First-principles data

r²SCAN+U run on rhombohedral GaO8V3Zn2 (R-3) finished: shear modulus = 77.8 GPa, Young's modulus = 206 GPa, Poisson ratio = 0.32, density = 5.39 g/cm³, hydrostatic bulk modulus = 190 GPa, universal anisotropy index = 0.29
r²SCAN run on Nb2VFe3 (R-3m) finished: shear modulus = 82.8 GPa, Young's modulus = 217 GPa, Poisson ratio = 0.31, density = 8.07 g/cm³, hydrostatic bulk modulus = 189 GPa, universal anisotropy index = 0.36